With DFT-PBEsol, we obtain for boron-site phosphorus in LaIr₄B₄ (P4₂/n) (1 in 16) a substitution energy of 0.51 eV.